{"compound": "amorphous InGaZnO4 of low density (5.53 g/cm³)", "system": "O atom (bonded to 1 In, 1 Ga and 1 Zn; 3.85 Å from the defect) at an O vacancy holding two H (charge +2; as one H on metal and a hydroxyl; the missing O was bonded to 1 In and 2 Ga; nearest metals Ga at 1.7 Å, In at 2.2 Å, Ga at 2.5 Å, Zn at 3.0 Å and Ga at 3.5 Å)", "method": "LAK on r²SCAN geometries", "remark": "such values missed their lab check; a learned potential made the glass", "¹⁷O NMR quadrupolar coupling parameter C_Q [MHz]": 5.24}